Simulation summary

Calculations on a neutral P atom on N's site in AlN(0001)-2x2 (clean, with Al adatoms) (cell area 1.00 nm²) with r2SCAN+rVV10 (remark: includes a rearrangement of the surface) yield a mean length of the P atom's bonds to the host (in the fourth atomic layer) of 2.30 Å.